Computed values

Q: What does r2SCAN give for cubic CaZrF6 (space group Fm-3m)?
A: The ε(0) is 5.4.

Q: What does r²SCAN+rVV10 give for Sn₂ClF₇ (space group P4mm, no. 99)?
A: The ε(0) is 6.6.

Task: estimate the HSE06 result for Na2C2O4 (space group P21/c).
Answer: ε(0) 5.8

Task: estimate the r2SCAN result for SrTa₂O₆ (space group P4/mmm, no. 123).
Answer: ε(0) 99.6
Measurements on SrTa2O6 (phase not stated) find a static permittivity of 110.

Q: What does HSE06 give for rhombohedral LaAlO3 (space group R-3c)?
A: The ε(0) is 26.2.
In the lab, it shows a static permittivity of 24.1 (single crystal, K11 and K33 about equal, at 145 GHz).

Task: estimate the r2SCAN result for SrLu₂BeO₅ (space group I4/mcm, no. 140).
Answer: ε(0) 17.7

Q: What does r²SCAN+D4 give for SbAsCl₂F₆ (space group Pmmn, no. 59)?
A: The ε(0) is 15.1.

Q: What does HSE06 give for AlHTe (space group Pmn2₁, no. 31)?
A: The ε(0) is 7.0.

Q: What does r²SCAN+rVV10 give for PbHgF₄ (space group I4₁/amd, no. 141)?
A: The ε(0) is 16.2.

Task: estimate the r²SCAN+rVV10 result for Na₃LaBr₆ (space group R3, no. 146).
Answer: ε(0) 6.3

Task: estimate the r2SCAN result for NaSi₂BO₆ (space group C2, no. 5).
Answer: ε(0) 5.3

Task: estimate the r²SCAN+rVV10 result for NaCaBi (space group F4̄3m, no. 216).
Answer: ε(0) 10.1

Q: What does HSE06 give for dolomite CaMg(CO₃)₂ (space group R3̄, no. 148)?
A: The ε(0) is 7.4.
As measured, it has a static permittivity of 8 (dolomite).

Q: What does r²SCAN+rVV10 give for AlP₃O₉ (space group P2₁/c, no. 14)?
A: The ε(0) is 3.7.

Q: What does r2SCAN give for NaBeP (space group P4/nmm, no. 129)?
A: The ε(0) is 11.9.

Task: estimate the r2SCAN result for Li₂ZnSiS₄ (space group I4̄, no. 82).
Answer: ε(0) 7.1